Calculated properties

[r2SCAN] BiFeCl4 (bismuth iron chloride) (space group Pban, orthorhombic): cell volume per atom = 31.6 Å³ per atom
[r2SCAN] Ti9Ta3Sn6C8 (space group Pm): cell volume per atom = 14.4 Å³ per atom
[r2SCAN] Fe12B4As3 (space group P4_2/mmc, tetragonal): cell volume per atom = 11.0 Å³ per atom
[r2SCAN] SrTi2Ta4N10 (strontium titanium tantalum nitride) (space group Cm, monoclinic): cell volume per atom = 12.5 Å³ per atom
[r2SCAN] YAuO3 (yttrium gold oxide) (space group Pbcm, orthorhombic): cell volume per atom = 13.4 Å³ per atom
[r²SCAN+U] Cs3Mo2O8 (cesium molybdenum oxide) (space group C2/c, monoclinic): cell volume per atom = 22.1 Å³ per atom
[r2SCAN] PbHf2GeO8 (space group I-42m, tetragonal): cell volume per atom = 11.3 Å³ per atom
[HSE06] La2FeInO6 (lanthanum iron indium oxide) (space group P2_1/c, monoclinic): cell volume per atom = 13.1 Å³ per atom